polar Pca2₁ HfO2 containing Gd on 6.25% of cation sites together with compensating O-site vacancies on 1.56% of O sites, film orientation (111), -2% biaxial strain, Hf30Gd2O63 simulation cell, one quasi-random structure; r2SCAN+rVV10 (remark: not checked against measurements); a 5.201 angstrom; lattice constant b 5.002 angstrom; c-axis lattice constant 5.054 angstrom
amorphous InGaZnO4 (cooled at 270 K/ps), O atom (bonded to 1 In and 3 Zn at 2.01 to 2.19 Å), defect-free, quenched sample 5; r2SCAN (remark: such values missed their lab check; a learned potential made the glass); oxygen-17 quadrupolar coupling C_Q -2.17 MHz; η (EFG) 0.56
bixbyite In2O3 (space group Ia-3), Al on In's site next to N on O's site, in its lowest form at each charge; DD-r2SCAN (remark: the supercell may bias an open shell's anisotropy; not checked against measurements); lowest principal value of the force dipole tensor at defect charge q = 0 (positive when it dilates the crystal) -12.1 eV; intermediate eigenvalue of the elastic dipole tensor in charge state 0 (positive for lattice expansion) -10.3 eV; largest principal value of the elastic dipole tensor in charge state 0 (positive for lattice expansion) -8.9 eV
OH-terminated α-cristobalite SiO2(101) bearing 4.9 single Si–OH groups per square nanometer, N atom (in a molecule with no bond to the surface; bonded to 2 N; accepting 2 H bonds from O) of intact adsorbed benzotriazole, surface concentration Γ = 0.61 nm⁻²; HSE06 ΔSCF on r2SCAN+rVV10 geometries (remark: its lab check passed, but had no case like this); N 1s XPS binding energy referred to the vacuum level of the surface before adsorption and calibrated to a single measured peak 406.46 eV
H-terminated Si(110) (one H per surface Si atom), etch step (*Si)(*SiH)2SiH + HF(g) + HF(g) → (*Si)(*SiH)2SiF + HF(g) + H2(g) (HF replacing H, with a second HF as the proton's relay), periodic slab with a lateral area of 1.25 nm²; HSE06-D3(BJ)//r2SCAN+rVV10 (remark: r2SCAN+rVV10 missed its lab check on barriers); energy barrier from the adsorbed reactants to the transition state 1.46 eV; transition-state energy relative to the separated reactants 0.99 eV; activation energy of the reverse reaction starting from the adsorbed products 2.14 eV
one Co atom on substrate-free monolayer 1H-WSe2 with a W-centred vacancy including three of its first-shell Se atoms (cut from the top face), where the adatom comes to rest after approaching the upper face; r2SCAN+rVV10; Bader charge on the Co atom 0.27 e; site-projected moment of Co (Hirshfeld scheme) 1.22 Bohr magnetons; M_tot 1 Bohr magnetons; minimum Co–Se distance 2.37 angstrom; minimum Co–W distance 2.51 angstrom
the gas-phase dissociation CH2FO⁻ → HCOF⁻ + H, parent molecule: fluoromethoxy radical; ωB97M-V//ωB97X-D3(BJ) (remark: not checked against measurements); D(0 K) 3.51 eV
reaction Ni(CO)4* → Ni(CO)3* + CO* on Al/Ni-terminated NiAl(110) precovered with 6.4 CO per nm², simulation cell of 0.94 nm² in the surface plane; r2SCAN+rVV10//rev-vdW-DF2 (remark: the same calculation in rev-vdW-DF2 missed its lab check on clean surfaces' barriers); forward barrier Ea,fwd, referenced to the adsorbed reactant 0.19 eV
beta-trisilicon tetranitride, B–C defect pair (B_Si–C_N), charge state +1, C1 symmetry; r2SCAN; mean B–N distance (defect B to 3 N neighbours) 1.490 angstrom; C–N bond length at the defect 1.562 angstrom; total magnetic moment (spin contribution) 1 Bohr magnetons
2H-tungsten disulphide (space group P6_3/mmc, No. 194), Rh substituting for W; r2SCAN+rVV10 with HSE06 band edges (remark: a charge may not be stable; a lower state may be missing); minimum stable charge q_min -2 e
Y dopant on the Zr site at the 180° (100) domain wall in orthorhombic Pca2_1 ZrO2, with the tetragonal pattern reversed and the polar layers in register, charge -1, defect at (0, 0, 0) of the non-polar parent's cell, one defect per 51 Å² of wall; PBEsol on r2SCAN+rVV10 geometries (remark: not checked against measurements; uncorrected for its images' field, which can attract the wall); domain-wall binding energy of the defect (positive = bound) 0.088 eV; absolute domain-to-domain energy difference of the defect 0.000 eV
m-hafnium dioxide, Te substituting for O, at the O site with 4 Hf neighbors (average distance 2.20 Å), spin moment 0 μB in the +4 charge state and 1 μB in the +3 charge state; HSE06 (remark: it has rearranged away from the named sites; one charge is never the lowest (negative U); an unsure charge correction; such barriers missed their lab check, and real ones can be far lower); Marcus barrier for conduction-band electron capture by the +4 charge state 0.28 eV
a-HfO2 between two TiN(001) contacts (5.2 extra O/nm²), Hf atom (bonded to 7 O at 2.04 to 2.27 Å; bonded to the added O; 3.2 Å into the amorphous HfO2 from the electrode's outer plane) at interstitial O (1.5 Å into the amorphous HfO2 from the electrode's outer plane) in a stack; PBEsol ΔSCF on r2SCAN geometries (remark: atoms' shifts narrowly missed their lab check; one small model of the interface; the stack has a lower, rebuilt form; includes a wider rearrangement of the stack; atoms move off their sites; the frozen core made Hf's shifts 21% too large in test molecules); defect-induced shift in the Hf 4f binding energy of the same atom -0.17 eV; initial-state contribution to the Hf 4f core-level shift relative to the same atom without the defect -0.10 eV; core-hole screening contribution to the Hf 4f shift with respect to the same atom in the absence of the defect -0.07 eV
OH-terminated Cu2O(100) (5.6 bridging groups per nm², a model for native Cu oxide) relative to OH-terminated amorphous SiO2 (4.1 groups per nm²), initial uptake of tricarbonyl(trimethylenemethane)ruthenium after the inhibitor aniline (100 Pa; a full layer wherever it stays), P_prec = 10 Pa; transition-state theory on r2SCAN+rVV10 (no better than guessing on published processes) (remark: this method missed its lab check on sticking probabilities; first steps on ideal surfaces, not a film's selectivity; one patch of a glass that a learned potential made; the limits are for a further step that takes 1 s or no time; the reference surface relaxed to a lower form; the slab has a lower form; this approach missed its lab check on selectivity; uptake on oxidised Cu may be too low); lower bound of log10 of the oxidized-Cu-to-SiO2 uptake-rate ratio at 250 °C -31.3; lower bound of log10 of the oxidized-Cu-to-SiO2 uptake-rate ratio at 350 °C -26.1; upper limit of the common logarithm of the ratio of the uptake rate on oxidized copper to that on SiO2 at 250 °C -29.8; upper limit of the common logarithm of the ratio of the uptake rate on oxidized copper to that on SiO2 at 350 °C -22.8
CH3N(C)CHCN(CH)CH3* + O* → CH3N(C)CHCN(C)CH3* + OH* on Co(0001); optB88-vdW//rev-vdW-DF2 (remark: not checked against measurements); ΔE_rxn (species adsorbed separately) 0.00 eV
Al/Co-terminated CoAl(110) with one Co atom 4.1 Å below the surface replaced by Mg; RPBE on rescaled rev-vdW-DF2 geometries (remark: the same calculation in rev-vdW-DF2 missed its lab check on pure metals); reaction energy for substituting Mg for Co, consuming solid Mg and forming ferromagnetic solid Co 2.31 eV